Calculated properties

## cubic ordered InP0.25As0.75 (space group P-43m, no. 215), uniaxial strain ε = +0.8% along [111]
GFN1-xTB (tight binding) results
strain energy: 0.297 meV/atom
longitudinal stress in uniaxial tension (+) or compression (−): 0.459 GPa